Computed values

Ru (space group P6₃/mmc, No. 194), C_i-N_i defect pair, pair at 4.29 Å in a cell of 96 lattice sites, no bridging host atoms, 6 Ru in the first shell of C, 6 in that of N
functional: RPBE on rescaled r²SCAN geometries
remark: not checked against measurements; may not be converged with the k-mesh
binding energy Eb (positive values indicate an attractive interaction): 0.035 eV

RuAl (space group Pm-3m), Cu-C pair (Cu on Ru's site and interstitial C), CsCl type structure, 108-site supercell, 4.70 Å apart, sharing 1 host neighbour, C beside 2 Al and 4 Ru
functional: RPBE on rescaled r²SCAN geometries
remark: not checked against measurements
binding energy Eb (positive values indicate an attractive interaction): -0.069 eV

Mo (space group Im-3m, No. 229), substitutional-interstitial W-H pair (W on the Mo site), supercell with 108 lattice sites
functional: RPBE on rescaled r²SCAN geometries
remark: not checked against measurements
binding energy Eb in the most energetically favorable arrangement identified (positive values indicate attraction): 0.003 eV

Al (space group Fm-3m), Mo-N pair (Mo on Al's site and interstitial N), 108-site supercell
functional: PBEsol on rescaled r²SCAN geometries
remark: not checked against measurements; the interaction reaches far, so further shells and periodic images may matter; may not be converged with the k-mesh
binding energy Eb in the most energetically favorable arrangement identified (positive values indicate attraction): 0.106 eV